Simulation summary

RPBE//rev-vdW-DF2 predicts that the reaction Mo(cyclo[C(CHCH3)CHCHCHCHCH])(PhEt)* → Mo(PhEt)* + cyclo[C(CHCH3)CHCHCHCHCH]* on Mo(111) (PhEt: ethylbenzene) (remark: this method puts whole depositions too far uphill) has a reaction energy (each species adsorbed separately) of -0.88 eV.

one-shot HSE06 on r²SCAN+rVV10 orbitals and geometries gives a free-standing HfO₂ slab (parent phase: monoclinic P21/c, orientation: (001), cation layers: 6) (+3% in-plane biaxial strain, unpassivated) (remark: not checked against measurements; the k-mesh can miss a band edge) an electron affinity (from the bulk band edge, mean of both faces) of 2.60 eV.

r²SCAN+rVV10 predicts that one N2 molecule in low-density non-crystalline SiO₂ (closest guest–host pair N···O at 2.94 Å, in one cell's bottleneck centred 2.89 Å from the nearest atom of the glass without the guest) (remark: not checked against measurements; the glass is a bond-switching model; the top is approximate, as no saddle converged) has a barrier to permeation (highest point of the easiest path through the glass, relative to the free gas) of -0.14 eV, a barrier to diffusion (highest point of the easiest path through the glass, relative to the lowest site) of 0.11 eV and a zero-point correction to the barrier to permeation of 0.03 eV.

r2SCAN gives a free-standing 1.18 nm thick (111) film of scandium trialuminide in Pm3̄m (5 atomic planes, ordered array of 3.5 F adatoms per nm² on the upper surface, at 300 K, current flow in the [12̄1] direction) (remark: not checked against measurements) a ballistic conductance per width of 4.41 G₀/nm, a ballistic conductance per cross-sectional area of 0.290 ×10¹⁵ S/m², a ratio to the bulk's ballistic conductance per area of 0.515, a ratio to the bulk's conductivity (at the same constant relaxation time) of 0.206 and a ratio to the clean film's ballistic conductance (along the same crystal direction) of 0.854.